Calculated properties

We ran DFT-r2SCAN on BiTaO4 (space group Pnna) and found that its energy of the cheapest swap of two unlike atoms is 2.63 eV.

We ran DFT-r2SCAN on GaSm (space group Cmcm) (remark: another defect is cheaper) and found that its energy of the cheapest swap of two unlike atoms is 3.99 eV.

We ran r2SCAN+rVV10 on Hg₃Te₄Tl₂ (space group C2/c) and found that its energy of the cheapest swap of two unlike atoms is 0.65 eV.

We ran DFT-r2SCAN on Cu2MnGeSe4 (space group Pmn21) and found that its energy of the cheapest swap of two unlike atoms is 0.17 eV.

When Mn2Ga2Ge (space group C2/m) is calculated with DFT-r2SCAN, the energy of the cheapest swap of two unlike atoms is 0.03 eV.

When PoSnTh (space group I4/mmm) is calculated with DFT-r2SCAN, the energy of the cheapest swap of two unlike atoms is 1.67 eV.

When CuFe₃Pt₄ (space group P4/mmm) (elements: metals) is calculated with DFT-r2SCAN, the energy of the cheapest swap of two unlike atoms is -0.02 eV.

When ErSi₂Sm₂ (space group P4/mbm) is calculated with DFT-r2SCAN, the energy of the cheapest swap of two unlike atoms is 0.34 eV.